{"compound": "Sr3Pd4In4 intermetallic", "space_group": "Immm", "method": "r²SCAN", "density [g cm⁻³]": 7.24, "E_compound − E_competing phases [meV/atom]": 12, "cohesive energy (E_coh) [eV/atom]": 3.55, "DOS at the Fermi level [per eV per atom]": 0.42}
{"compound": "La2Ru3Ga9 intermetallic", "space_group": "Cmcm", "method": "r²SCAN", "density [g cm⁻³]": 8.16, "E_compound − E_competing phases [meV/atom]": 26, "cohesive energy (E_coh) [eV/atom]": 4.30, "DOS at the Fermi level [per eV per atom]": 0.49}
{"compound": "Er4Ni3Ge", "space_group": "Pmm2", "method": "r²SCAN", "density [g cm⁻³]": 9.55, "E_compound − E_competing phases [meV/atom]": 38, "DOS at the Fermi level [per eV per atom]": 0.66}
{"compound": "ZrBeAsP", "space_group": "Cc", "method": "r²SCAN", "density [g cm⁻³]": 4.80, "cohesive energy (E_coh) [eV/atom]": 4.56, "DOS at the Fermi level [per eV per atom]": 0.105}
{"compound": "ThFeCo4", "space_group": "P-6m2", "method": "r²SCAN", "density [g cm⁻³]": 10.03, "E_compound − E_competing phases [meV/atom]": 90, "cohesive energy (E_coh) [eV/atom]": 4.97, "DOS at the Fermi level [per eV per atom]": 1.39}
{"compound": "Ba(N3)2", "space_group": "P21/m", "method": "r²SCAN+rVV10", "density [g cm⁻³]": 3.31, "E_compound − E_competing phases [meV/atom]": 59, "cohesive energy (E_coh) [eV/atom]": 4.72, "experiment": "density 3.22 g/cm³"}
{"compound": "calcium europium indium nitride (Ca2Eu2In2N)", "space_group": "I4_1/amd", "method": "r²SCAN", "density [g cm⁻³]": 5.78, "E_compound − E_competing phases [meV/atom]": 3, "cohesive energy (E_coh) [eV/atom]": 3.37, "DOS at the Fermi level [per eV per atom]": 0.89}
{"compound": "TaW5 intermetallic", "space_group": "Cmmm", "method": "r²SCAN", "density [g cm⁻³]": 18.81, "E_compound − E_competing phases [meV/atom]": -6, "cohesive energy (E_coh) [eV/atom]": 8.04, "DOS at the Fermi level [per eV per atom]": 0.34}